DFT results

According to r2SCAN+rVV10, CaRuF₆ [C2/m, #12] has a calculated band gap of 0.77 eV. At the r2SCAN meta-GGA level, ScTa₂C₃ [Immm, #71] shows a states at the Fermi level per eV per atom of its element (Sc 3d) of 0.17, a states at the Fermi level per eV per atom of its element (Ta 5d) of 0.36 and a states at the Fermi level per eV per atom of its element (C 2p) of 0.15. According to r2SCAN+rVV10, K₂SrMgBr₆ [P2₁/c, #14] has a distance to the next valence band of 0.00 eV. According to r2SCAN meta-GGA, Mg₆HgPb₂ [P-62m, #189] has a mean Bader basin volume (Mg) of 8.4 Å³, a mean Bader basin volume (Hg) of 52.9 Å³ and a mean Bader basin volume (Pb) of 53.1 Å³. According to r2SCAN+rVV10, C8H22Br2Si3 [C2/c] has a hole mass (at 16° from the normal to the bc plane) of 2.7 m_e, a hole mass (at 16° from c) of 41 m_e and a hole mass (along b) of 46 m_e. At the HSE06 hybrid DFT level, CsHgAsS₃ [P2₁/c, #14] shows a calculated band gap of 2.86 eV. According to r2SCAN+rVV10, NiV₂Se₅ [Cmcm, #63] has a mean Bader charge (Ni) of 0.16 e, a mean Bader charge (V) of 1.40 e and a mean Bader charge (Se) of -0.59 e. At the r2SCAN meta-GGA level, Y₂NiPt [Amm2, #38] shows an interband ε2 (3 eV) of 9.9 and an interband ε2 (5 eV) of 6.7. At the r2SCAN meta-GGA level, RhGaSb [F-43m, #216] shows a plasma frequency of 6.20 eV, a rms Fermi velocity of 8.64 ×10⁵ m/s and a resistivity times mean free path of 11.6 ×10⁻¹⁶ Ω m². At the r2SCAN+rVV10 level, Sr₄YS₅ [I4/m, #87] shows a plasma frequency of 2.78 eV, a rms Fermi velocity of 5.63 ×10⁵ m/s, a resistivity times mean free path of 37.0 ×10⁻¹⁶ Ω m², a lowest plasma frequency of 2.60 eV, a highest plasma frequency of 3.11 eV and a resistivity times mean free path along best axis of 30.4 ×10⁻¹⁶ Ω m². According to r2SCAN+rVV10, ordered Rb₀.₅K₀.₅Se [P-62m, #189] has an electron density of states mass of 0.93 m_e, an effective density of conduction states at 300 K of 2.3e+19 per cm³, a distance to the next conduction band of 0.15 eV, a hole mass of 2.0 m_e, a hole density of states mass of 3.9 m_e and an effective density of valence states at 300 K of 1.9e+20 per cm³. According to r2SCAN meta-GGA, Ti2ReZn [P4/mmm] has a reflectance (450 nm) of 55 %, a reflectance (550 nm) of 48 %, a reflectance (633 nm) of 49 % and a reflectance (650 nm) of 49 %. According to r2SCAN meta-GGA, Hf₂AuAl [P4/mmm, #123] has an absorption of a small sphere in water (400 to 700 nm) of 18 μm²/μm³ and an absorption of a small sphere in water (700 to 1350 nm) of 5.2 μm²/μm³. At the r2SCAN meta-GGA level, La₂Mg₃Pt₂Al [Cm, #8] shows an interband ε2 (3 eV) of 10 and an interband ε2 (5 eV) of 6.3. According to r2SCAN meta-GGA, La₂Au₄Zn₃Ga [P-4m2, #115] has a shear modulus of 10.8 GPa, a Young's modulus of 31.4 GPa, a Poisson ratio of 0.45, a density of 10.7 g/cm³, a hydrostatic bulk modulus of 97.0 GPa and a universal anisotropy index of 24. At the r2SCAN+rVV10 level, ordered Rb₀.₅K₁.₅PtAs [Pm, #6] shows a net moment of 0.12 μB per atom. At the r2SCAN meta-GGA level, KBiO₂ [C2/c, #15] shows a field gradient Vzz (K) of -2.38 ×10²¹ V/m², a field gradient's asymmetry (K) of 0.47, a quadrupole coupling size (K) of 3.47 MHz, a highest NQR line (K) of 1.79 MHz, a field gradient Vzz (Bi) of -63.6 ×10²¹ V/m² and a field gradient's asymmetry (Bi) of 0.86. According to r2SCAN meta-GGA, Zr₆Os₇Ga₁₆ [Fm-3m, #225] has a bulk modulus of 166 GPa. At the r2SCAN meta-GGA level, SrCrZr₂N₄ [Cmcm, #63] shows a nearest neighbours (Cr–N) of 1.86 Å, a nearest neighbours (Zr–N) of 2.12 Å and a nearest neighbours (Sr–N) of 2.63 Å. At the r2SCAN meta-GGA level, Heusler Ru₂TiSi shows an energy of formation of -0.97 eV per atom. At the r2SCAN meta-GGA level, Y₂FeRh₂Ir₂B₄ [Fmmm, #69] shows a nearest neighbours (Fe–B) of 2.01 Å, a nearest neighbours (Rh–B) of 2.15 Å, a nearest neighbours (Ir–B) of 2.20 Å and a nearest neighbours (Y–B) of 2.97 Å. At the r2SCAN+rVV10 level, Rb₂Te₂Se₃ [C2/m, #12] shows a mean Bader charge (Rb) of 0.82 e, a mean Bader charge (Te) of 0.21 e and a mean Bader charge (Se) of -0.68 e. At the r2SCAN+U level, Cu₃Cr₄(PO₄)₆ [P-1, #2] shows an energy above hull of 2 meV/atom and a density of 4.06 g/cm³. According to r2SCAN meta-GGA, BaIr3Si7 [R-3c] has a mean interband ε2 from 800 to 2500 nm of 16.